With PBEsol on HSE06 geometries, we obtain for the Ti_Hf–Si_Hf center in monoclinic HfO₂ (charge +1, spin 1/2, about C1 symmetry, nucleus: Ti with 6 O at 1.81 to 2.28 Å, part of the defect, 3.16 Å from the atom with the most spin) (remark: not checked against measurements; a lower, rearranged state exists) a C_Q(⁴⁷Ti) of 31.1 MHz.
With rev-vdW-DF2 with spin-orbit coupling, we obtain for a parallel bilayer of GaSe-type AlSe on HfSe2 in AbC AbbA stacking (sites lettered from the bottom, anions in capitals, strained to a common lattice) (remark: not checked against measurements) an E_v(Γ) vs. top-surface vacuum level of -5.423 eV, a fraction of the VBM state localized on layer 1 from the bottom of 100 %, a fraction of the VBM state localized on layer 2 from the bottom of 0.00 %, a CBM at M vs. vacuum (top surface) of -5.080 eV, a layer-resolved CBM weight (layer 1, numbered bottom to top) of 99 % and a layer-resolved CBM weight (layer 2, numbered bottom to top) of 1 %.
With BEEF-vdW on rescaled rev-vdW-DF2 geometries, we obtain for Zn substituting for one Ti atom at a depth of 0.2 Å in Si/Ti-terminated Ti₅Si₃(0001) (remark: the same calculation in rev-vdW-DF2 missed its lab check on pure metals) a Zn-for-Ti substitution energy vs. solid zinc and titanium of 0.44 eV and an E_seg (vs. equivalent site 5.1 Å deep, negative when this site is preferred) of -1.31 eV.
With ωB97X-D3(BJ), we obtain for the Mo(C₆H₆)(CO)₂···H₂O precursor complex on the gas-phase oxidative-addition pathway to MoH(C₆H₆)(OH)(CO)₂ (in the singlet electronic state) a distance between the O and H atoms whose bond is broken in the reaction of 0.97 Å, an O-H Mayer bond order (bond broken by the reaction) of 0.96, a distance between the Mo and O atoms that become bonded in the reaction of 2.33 Å, a Mayer bond order for the molybdenum–oxygen bond established in the course of the reaction of 0.31, a distance between the Mo and H atoms that become bonded in the reaction of 2.76 Å and a Mayer bond order for the molybdenum–hydrogen bond established in the course of the reaction of 0.00.